Computed values

Formula	Symmetry	Case	Method	Remark	Result
ReCl6	P-31m	-1% biaxial strain in the (0001) plane	rev-vdW-DF2	-	volume 23 Å³ per atom
WNb2ZrC4	C2/m	-	HSE06	-	computed band gap 0.0 eV
VLiSe2	R3m	+0.75% biaxial strain in the (0001) plane	LDA	-	hole mass (harmonic mean over directions) 1.197 m_e; energy relative to the unstrained cell 0.954 meV/atom; mean in-plane stress, positive in tension 1.370 GPa
Ti2Ni4SnGa	P4/mmm	-	PBEsol	-	elastic constant C33 208.3 GPa; elastic constant C44 51.66 GPa; Poisson's ratio (Hill average) 0.361; longitudinal speed of sound in a polycrystal 5.431 km/s; transverse speed of sound in a polycrystal 2.530 km/s; elastic Debye temperature 358.3 K
CdZnHfMg	Amm2	-	PET-OMAD-S (machine-learned potential)	-	energy relative to the Pmmm order -9.461 meV/atom
GaLiS2	Pmn21	-	SOGGA	-	energy relative to the I-42d order 93.52 meV/atom
W4TiTa	C2/m	-	WC	-	computed band gap 0.0 eV
BiRhBaO6	P-31c	-	BEEF-vdW	doubtful: it includes the strain energy of another functional's geometry	energy relative to the P312 order -1.470 meV/atom
ordered ZnSnAs1.5P0.5	C2	-	GW (G0W0 from HSE06)	-	computed band gap 1.1 eV
C10H10F6ClN2P	C2/m	+4.5% shear strain between [100] and [010]	DD-RSH-CAM	doubtful: the differences between the cells may be largely numerical noise or rounding	computed band gap 7.6 eV
Au5Hf	Cmmm	on the lattice of HfRh5	HSE06	-	computed band gap 0.0 eV
BiSbO4	Cmmm	-	r²SCAN	-	lattice constant a 7.138 Å; lattice constant b 7.343 Å; lattice constant c 3.267 Å; density 7.655 g/cm³; mean distance to the nearest neighbour 2.046 Å